First-principles data

rev-vdW-DF2 gives the reaction Rh(CH2CHCHCH)(Cp)* → Rh(Cp)* + CH2CHCHCH* on Rh(100) (remark: the barrier may be too low, as DFT didn't follow the whole path) a Rh-C separation at the saddle point for the dissociating bond of 2.63 Å, a magnitude of the imaginary frequency at the transition state in the rigid-slab approximation of 155 1/cm, a q_ads(TS), net Bader charge of -0.34 e and a ZPVE correction to the forward barrier height of 0.04 eV.